Computed values

formula  case  theory  remark  vertical charge transition level above the VBM of amorphous In$_{2}$O$_{3}$ (charge 0 → -1) [eV]  lattice relaxation energy following the vertical 0 → -1 transition [eV]  vertical charge transition level above the VBM of amorphous In$_{2}$O$_{3}$ (charge -1 → 0) [eV]  lattice relaxation energy following the vertical -1 → 0 transition [eV]  mass-weighted atomic displacement on charge capture or emission, ΔQ (0/-1) [amu^½ Å]
H_i near the a-HfO$_{2}$/a-In$_{2}$O$_{3}$ interface  d = 3.2 Å from interface 1 into a-In$_{2}$O$_{3}$, bonding: 1 O (q = +1), 1 In (q = -1)  DFT-HSE06  one site in one model; a metastable level; includes a wider rearrangement of the stack; not converged with the cell's size; this method missed its lab check; includes rebonding  2.64  2.08  0.24  0.32  20.9